Simulation summary

Hf₂ZrIn₃, thin (010)-oriented layer, about 13 Å thick ({110} on the underlying tetragonal axes), with Sn for the outermost In / optB88-vdW / calculated band gap E_g 0.00 eV
IrCo₄Pt (P-3m1, No. 164), (10-10) surface, 11.3 Å film / DFT (PBEsol) / calculated band gap E_g 0.00 eV
In3S4 (I41/amd), V substituting for In (6-fold site), 1 in 12 / DFT (PBEsol) / substitution energy E_sub -1.15 eV
ZrFe₄SiGe (Cmmm, No. 65) / rMS-RPBEl (remark: doubtful: it includes the strain energy of another functional's geometry) / enthalpy of mixing ΔH_mix from the P42/mnm end members ZrFe₄Si₂ and ZrFe₄Ge₂ 0.505 meV atom⁻¹
In₆AlP₇ (R3m, No. 160) / hybrid DFT (HSE06) (remark: doubtful: it includes the strain energy of another functional's geometry) / E_f -0.37 eV atom⁻¹
Zr₆MnBi₂ (P-62m, No. 189) / DFT-LDA / magnetic moment 0.07 μB/atom
HfMoN₂ (Pnma, No. 62), (010) surface, 7.5 Å film / DFT (r2SCAN) / near-Fermi-level density of states (DOS, window half-width ≈ 0.2 eV) 0.363 states/eV per atom
Cs₆AgAuO₂ (P-6m2, No. 187) / HLE17 / m_e* 0.67 m₀